compound, space group, system, functional, remark, result
Mg2MoInO6, R3, +2% biaxial strain in the (0001) plane, r2SCAN, -, net magnetic moment μ 0.10 μ_B/atom
CuCd₅O₆, "P31m, #157", -, PBEsol, -, "near-Fermi-level density of states (DOS, window half-width ≈ 0.4 eV) 0.353 states/eV per atom; spin polarization around the Fermi energy -63.18 %; largest local magnetic moment (spin contribution) 0.561 μ_B"
W₇Ta, "C2/m, #12", -1.6% uniaxial strain along [100], PBEsol, -, average volume per atom 15.8 Å^3/atom
Mn2FePd6, Fmmm, +4.5% shear strain between [100] and [010], EV93, not the ground state, net magnetic moment μ 1.41 μ_B/atom